Calculated properties

r2SCAN run on tetragonal LaZnPO (space group P4/nmm), at T = 300 K finished: phonon frequency at which cumulative κ_lat reaches 50% of the total = 68 cm^-1, phonon frequency at which cumulative κ_lat reaches 90% of the total = 327 cm^-1